Simulation summary

Calculations on the (010) surface of TiCrO4 (space group Cmmm) (9.7 Å film) with DFT-PBE yield a work function of 5.86 eV.
With DFT-PBE, we obtain for the (100) surface of VWMoSi6 (space group Fmm2) (4.5 Å film) a work function of 4.59 eV.
Calculations on the neutral v(Pt) defect in RhPt₂ intermetallic (space group P3̄m1, No. 164) (+1.5% biaxial strain in the (0001) plane (cubic {111}), 27-atom supercell, Rh-rich conditions) with DFT-PBE yield a defect formation energy of 1.09 eV.
With DFT-PBE, we obtain for a (110)-oriented chalcopyrite copper aluminum ditelluride surface (4.3 Å thick layer) a mean distance to the nearest neighbour of 2.558 Å, a distance between the film's outermost nuclei of 3.155 Å and a shortest distance between two atoms of 2.515 Å.
Calculations on AlB2-type scandium diboride with DFT-PBE yield a resistivity times mean free path, ρλ (along c) of 11.22 10⁻¹⁶ Ω m².
With PW91, we obtain for a 2D slab of In₂GaS₃ (indium gallium sulfide) an ionization potential of 6.40 eV.
Calculations on a (010)-oriented ordered Hf₀.₅Zr₀.₅O₂ surface (space group Pc, No. 7) (10.1 Å thick layer) with DFT (LDA) (remark: doubtful: it includes the strain energy of another functional's geometry) yield a surface energy of 2.19 J/m².
Calculations on the (11-20) surface of Al2NP (space group R-3m) (4.7 Å film) with PBE+D3(BJ) yield a work function of 4.68 eV.